Calculated properties

tungsten molybdenum sulfide WMoS4 (R3m) | PBE+D3(BJ) | me*: 0.59 m_0
InAlGa2Y2N6 (P1), +1.6% (001) biaxial strain | r²SCAN | me*: 0.35 m_0
Bi2FeAlO6 (R3) | GGA-PBEsol (remark: not the ground state; doubtful) | me*: 5.33 m_0
BTaC2 (P6_3mc) | GGA-PBE | me*: 0.10 m_0
lead indium tantalate (P4/mmm) | vdW-DF-cx (remark: doubtful) | me*: 0.46 m_0
scandium indium nitride Sc2InN3 (P-3m1), with the lattice vectors of Sc2GaN3 | WC | me*: 0.50 m_0
RbSn2P3O12 (R-3) | r²SCAN | me*: 0.52 m_0
magnesium lanthanum scandium oxide MgLaScO4 (I4mm) | WC | me*: 0.63 m_0
calcium lead fluoride Ca3PbF8 (Pm-3m) | GGA-PBE | me*: 1.11 m_0
Be3CdSSe3 (R3m) | GGA-PBEsol | me*: 0.82 m_0
hafnium tungsten oxide HfWO5 (I4mm) | r²SCAN | me*: 0.49 m_0
indium gallium aluminum nitride In2GaAlN4 (P3m1), -1% (0001) biaxial strain | MS2 | me*: 0.09 m_0
copper indium aluminum oxide Cu2InAlO4 (C2/m), +1% strain along the [100] axis, no transverse cell relaxation | GGA-PBEsol | me*: 0.51 m_0
BiGe2SbTe5 (P3m1) | r²SCAN | me*: 0.12 m_0
lead scandium tantalum sulfide Pb2ScTaS6 (Pmma) | GGA-PBE | me*: 0.42 m_0
LaScB2O6 (R-3) | SCAN (remark: doubtful) | me*: 2.89 m_0
Mo4SSe7 (Pm), +2% strain along the [100] axis, no transverse cell relaxation | GFN1-xTB (tight binding) (remark: doubtful: it relaxed to a cell whose proportions differ from the given one's by over 8%) | me*: 0.96 m_0
scandium gallium aluminum antimonide ScGaAl2Sb4 (Cm) | r²SCAN (remark: doubtful) | me*: 0.31 m_0
scandium aluminum gallium oxide Sc2AlGaO6 (Cm), -1.2% (010) biaxial strain | optB88-vdW | me*: 0.56 m_0
cadmium tin oxide CdSn5O6 (Cm) | PBE+D3(BJ) | me*: 0.45 m_0
GaIn3Se3S (P3m1), -2.4% (0001) biaxial strain | PBE+D3(BJ) | me*: 0.12 m_0
lanthanum bismuth iron oxide LaBi2FeO6 (R3), under 5 GPa pressure | LAK (remark: doubtful) | me*: 4.13 m_0
MgZnO2 (P3m1), +2% biaxial strain in the (0001) plane | revPBE | me*: 0.24 m_0
SrAg2ZrSe4 (Cmm2) | r²SCAN (remark: doubtful: it relaxed to a cell whose proportions differ from the given one's by over 8%) | me*: 0.57 m_0